When a neutral germanium interstitial in Ga2Al2GeO8 in C2/m, no. 12 (26-atom simulation cell) is calculated with HSE06@PBE, the calculated largest energy gap near the Fermi level is 2.283 eV and the calculated energy gap between occupied and unoccupied states is 2.283 eV.

When a (110) film of NaBi (about 7 Å thick ({100} on the underlying cubic axes), with Pb for the outermost Na) is calculated with DFT-PBE, the average nearest-neighbor distance ⟨d_NN⟩ is 3.445 Å, the thickness between the outermost atoms is 5.096 Å and the distance from a substituted site to the nearest host atom in the film is 3.451 Å.